crystal & symmetry & functional & result \\
\hline
Y$_2$Rh$_3$Cu & R$\bar{3}$m, no. 166 & HSE06 & electronic DOS in a window of about ±0.4 eV centered on the Fermi energy 0.558 states/eV per atom \\
Ti$_3$Ru & Fm$\bar{3}$m, no. 225 & r2SCAN & electronic DOS in a window of about ±0.4 eV centered on the Fermi energy 0.837 states/eV per atom; spin polarization around the Fermi energy -0.83 %; largest local magnetic moment (spin contribution) 1.369 Bohr magnetons \\